DFT results

WTe2 (tungsten ditelluride), neutral V_{W} center in a sheet, 36-atom host supercell; PBEsol (remark: doubtful); cell spin magnetic moment: 2 μB
MgZn2O3 (P3m1); LDA; V/N: 11.4 Å3/atom
(100)-oriented θ-alumina surface, slab thickness = 17.4 Å; BLYP; electron affinity (EA): 2.21 eV [lab value: Al2O3 (phase not stated): electron affinity = 1.92 eV]
HfTiSi4 (Amm2), (010) surface, 7.2 Å film; PBEsol (remark: doubtful: it includes the strain energy of another functional's geometry); surface energy per unit area: 2.25 J/m2
ScSbTe3, free-standing 2D crystal; revTPSS; electron affinity (EA): 4.81 eV
(11-20)-oriented rhombohedral Al5PAs4 surface (R3m), slab thickness = 4.0 Å; HSE03; calculated Eg (direct): 2.662 eV
cubic PtCu3 (Pm-3m), neutral O_{i} center, 32-atom host supercell, Cu-rich regime; SevenNet-0 (machine-learned potential); formation enthalpy: -0.07 eV
monoclinic TiHfGe2Te8 (Cm), free-standing 2D crystal, 2-layer slab; HSE06; electron affinity (EA): 4.11 eV
tetragonal RuFe (P4/mmm); PBEsol (remark: doubtful); average DOS within approximately ±0.2 eV of the Fermi level: 1.334 states/eV per atom; mean Fermi velocity ⟨vF⟩: 4.470 10⁵ m/s
(010)-oriented monoclinic AlBN2 surface (Cm), slab thickness = 6.7 Å; HSE06@PBE; ionization potential (IP): 5.74 eV
MgZnO2 (P4/mmm); PBE0 (remark: doubtful: it includes the strain energy of another functional's geometry); energy of mixing ΔE_mix (reference states: MgO and ZnO, both in space group Fm-3m): -4.261 meV per atom
monoclinic TiHfN2 (P2/m), neutral V_{Hf} center (site 2 of 2), 24-atom cell, μi = μi(pure element); PBEsol; formation enthalpy: 3.26 eV
LiAlH4 (P-43m), (110) surface, 14.2 Å film; AM05 (remark: doubtful: it includes the strain energy of another functional's geometry); surface energy per unit area: 0.15 J/m2
Ga5AlN6 (P31m); HSE06; calculated widest DOS gap near the Fermi level EF: 3.591 eV; calculated energy gap between occupied and unoccupied states: 3.591 eV
rhombohedral GaCrO3 (R3c), Ge_{Ga} center, 25% Ge doping; r2SCAN; a: 5.029 angstrom; unit-cell edge length c: 13.56 angstrom; mean distance between the dopant and its 6 nearest neighbours: 1.940 angstrom; atomic volume change ΔΩ/Ω0: 1.390 %
orthorhombic MoW2N3 (Amm2), P_{N} center (next to 4 Mo and 2 W), +1% biaxial strain in the (001) plane ({10-10} of the parent hexagonal lattice), 16.7% P doping; PBEsol; a: 2.890 angstrom; lattice parameter b: 2.875 angstrom; unit-cell edge length c: 15.44 angstrom; mean distance between the dopant and its 6 nearest neighbours: 2.312 angstrom; atomic volume change ΔΩ/Ω0: 5.000 %
YTh3 (Pm-3m), (111) surface, 11.5 Å film; r2SCAN; average DOS within approximately ±0.2 eV of the Fermi level: 1.240 states/eV per atom
monoclinic Ga8P3As3Sb2 (Pm), neutral V_{Ga} center (site 6 of 8), 32-atom cell, μi = μi(pure element); SevenNet-0+D3(BJ) (machine-learned potential); formation enthalpy: 1.64 eV
orthorhombic Hf2SiGeO8 (Immm); PBEsol; V/N: 10.5 Å3/atom
IrAl3 (C2/m), (010) surface, 8.7 Å film; PBEsol; calculated bandgap: 0.00 eV
AuPS4 (I-4), Cd substituting for Au, 1 in 4; r2SCAN; a: 6.434 angstrom; unit-cell edge length c: 6.862 angstrom; mean distance between the dopant and its 4 nearest neighbours: 2.558 angstrom; atomic volume change ΔΩ/Ω0: 2.763 %
Ni3Sn (P63/mmc), As substituting for Sn, 1 in 6; r2SCAN; average DOS within approximately ±0.4 eV of the Fermi level: 0.744 states/eV per atom
(110)-oriented chalcopyrite beryllium silicon nitride surface (I-42d), slab thickness = 8.6 Å; RPBE (remark: doubtful: it includes the strain energy of another functional's geometry); surface energy per unit area: 2.21 J/m2
HfSiO4 (I41/amd), neutral Hf vacancy, 36-atom cell; PBE; largest on-site spin moment: 0.410 μB
(010)-oriented orthorhombic Hf2CN surface (Pmmn), slab thickness = 9.1 Å; PBEsol; surface energy per unit area: 1.81 J/m2
(001)-oriented cubic ReSTe surface (F-43m), slab thickness = 5.1 Å; PBE; average nearest-neighbor distance: 2.467 angstrom; slab thickness d between the centres of the outermost atoms: 3.383 angstrom; separation of the closest pair of atoms: 2.309 angstrom
monoclinic GaAl2In9As12 (Cm); MACE-MPA-0 (machine-learned potential); formation energy per atom: -0.27 eV/atom
orthorhombic CrWO6 (Imma); r2SCAN; density: 4.840 g/cc; average nearest-neighbor distance: 1.736 angstrom; a: 7.162 angstrom; lattice parameter b: 7.174 angstrom; unit-cell edge length c: 8.864 angstrom; average distance between Cr and its 5 nearest neighbours: 1.765 angstrom
NaLiCr2F8 (Immm); PBE; V/N: 12.5 Å3/atom
rhombohedral NbTaC2 (R-3m), neutral Nb_{Ta} center, 28-atom host supercell; PW91; average DOS within approximately ±0.4 eV of the Fermi level: 0.333 states/eV per atom
(11-20)-oriented hexagonal ZrHf surface (P-6m2), slab thickness = 4.8 Å; PBE; average nearest-neighbor distance: 2.975 angstrom; slab thickness d between the centres of the outermost atoms: 3.037 angstrom; separation of the closest pair of atoms: 2.932 angstrom
hexagonal TiSiC2 (P6_3mc), As_{C} center (next to 1 Si and 3 Ti), 1 out of 16; PBEsol (remark: doubtful: the moment doesn't fit the electron count, so bands are partly filled on this k-mesh); cell spin magnetic moment: 0.875 μB; largest on-site spin moment: 0.088 μB